The (001) surface of ZrWGe (Pnma) (12.4 Å film) was studied in DFT-PBEsol, where its surface energy equals 2.4 J m⁻². the (100) SrIn2Bi surface (Pmmn, orthorhombic) (9.7 Å thick layer) was studied in DFT (r2SCAN), where its surface energy equals 0.4 J m⁻². the (100) YCo2Si2 surface (I4/mmm, tetragonal) (9.6 Å thick layer) was studied in PET-OMat-S (machine-learned potential), where its surface energy equals 2.0 J m⁻². Within DFT-PBEsol, the (10-10) Sc3Cu3SiGe2 surface (P-62m, hexagonal) (5.6 Å thick layer) is found to have a surface energy of 1.9 J m⁻². Within DFT-PBEsol, the (110) Ti2PdCu2 surface (P4/nmm, tetragonal) (6.7 Å thick layer) is found to have a surface energy of 1.9 J m⁻². Within HSEsol, the (100) surface of Zr3CoGe2 (Pnma) (5.3 Å film) (remark: doubtful: it includes the strain energy of another functional's geometry) is found to have a surface energy of 2.0 J m⁻². Within r2SCAN+SOC, the (100) V2MoAu surface (P4/nmm, tetragonal) (9.2 Å thick layer) (remark: doubtful: it includes the strain energy of another functional's geometry) is found to have a surface energy of 2.5 J m⁻². the (110) Ta3W4Mo surface (P4/mmm, tetragonal) (9.0 Å thick layer) was studied in EAM (force field), where its surface energy equals 2.2 J m⁻². Within hybrid DFT (HSE06), the (100) surface of InGa4Sb5 (I-4) (9.8 Å film) is found to have a surface energy of 0.7 J m⁻². the (10-10) TaCrAlC surface (P63mc, hexagonal) (7.7 Å thick layer) was studied in PET-OMat-S (machine-learned potential), where its surface energy equals 2.6 J m⁻². Within DFT-PBEsol, the (11-20) BaMg2Ag4Zn surface (R-3m, rhombohedral) (4.6 Å thick layer) is found to have a surface energy of 0.7 J m⁻². Within PET-MAD-S 1.6 (machine-learned potential), the (101) bct elemental tin surface (I4/mmm, tetragonal) (7.7 Å thick layer) is found to have a surface energy of 0.4 J m⁻². As measured, Sn (phase not stated) has a mean surface energy of 0.68 J/m² (at melting point). the (001) LiUN2 surface (I41/amd, tetragonal) (11.0 Å thick layer) was studied in PET-OMat-S (machine-learned potential), where its surface energy equals 0.7 J m⁻². Within hybrid DFT (HSE06), the (110) barium metaniobate surface (C2/m, monoclinic) (10.8 Å thick layer) is found to have a surface energy of 0.5 J m⁻². Within mBEEF, the (100) ZrMo2B4 surface (Immm, orthorhombic) (7.8 Å thick layer) (remark: doubtful: it includes the strain energy of another functional's geometry) is found to have a surface energy of 3.1 J m⁻². The (100) surface of Sc2HfGe2 (P4/mbm) (10.7 Å film) was studied in DFT-PBEsol, where its surface energy equals 2.0 J m⁻². The (010) surface of Fr2Na3I5 (C2/m) (7.4 Å film) was studied in DFT (r2SCAN), where its surface energy equals 0.2 J m⁻². Within hybrid DFT (HSE06), the (110) Ir3InAl2 surface (P4/mmm, tetragonal) (6.3 Å thick layer) (remark: doubtful: it includes the strain energy of another functional's geometry) is found to have a surface energy of 2.2 J m⁻². Within DFT-PBEsol, the (100) PdGeBi surface (C2/m, monoclinic) (4.4 Å thick layer) is found to have a surface energy of 0.5 J m⁻². the (11-20) Y2CN2O2 surface (P-3m1, trigonal) (3.7 Å thick layer) was studied in MACE-MPA-0 (machine-learned potential), where its surface energy equals 0.9 J m⁻². Within r2SCAN+SOC, the (11-20) InB2P2As surface (P3m1, trigonal) (3.5 Å thick layer) (remark: doubtful: it includes the strain energy of another functional's geometry) is found to have a surface energy of 0.4 J m⁻². The (100) surface of Ba2CuGe2O7 (P-421m) (4.2 Å film) was studied in MACE-MPA-0 (machine-learned potential), where its surface energy equals 0.7 J m⁻². Within hybrid DFT (HSE06), the (110) surface of VWPd4 (P4/mmm) (5.8 Å film) (remark: doubtful: it includes the strain energy of another functional's geometry) is found to have a surface energy of 2.0 J m⁻². the (001) VGe surface (P213, cubic) (9.6 Å thick layer) was studied in WC (remark: doubtful: it includes the strain energy of another functional's geometry), where its surface energy equals 1.8 J m⁻².